{"formula": "the gas-phase dissociative ionization e⁻ + BaO → Ba⁺ + O + 2 e⁻", "xc": "r2SCAN-D4//ωB97X-D3(BJ)", "remark": "not checked against measurements", "thermodynamic energy threshold E_thr at 0 K [eV]": 11.14}
{"formula": "diamond cubic Si", "sg": "Fd-3m", "case": "interstitial C next to interstitial H, net spin 0 μB at charge +1 and 1 μB at charge 0", "xc": "HISS", "remark": "such values missed their lab check", "0 K emission peak width (FWHM) for capture of a CBM electron by the +1 charge state [eV]": 0.04, "spectral width of the emission at T = 0 K (h⁺ capture, initial q = 0) [eV]": 0.16}